First-principles data

* CoWP in Pnma: PBEsol volume 11.9 A^3/atom
* RuFeS₄ in P2/m: HSE06 theoretical energy band gap 1.82 eV